DFT results

According to r2SCAN+rVV10, Fd-3m Si(100) on Fm-3m PbS(100) has a work of separation (WoS) of 1.13 J m⁻², a minimum distance across the interface d_min of 2.06 Å and an interface dipole of 0.54 eV.